r²SCAN+rVV10 predicts that 1,3-dimethylimidazol-2-ylidene adsorbed on bare Cu(111) (0.88 nm² cell) has a closest C···Cu contact, C of the molecule to Cu of the surface of 1.98 Å and a net QTAIM (Bader) charge of the adsorbed species of 0.11 e.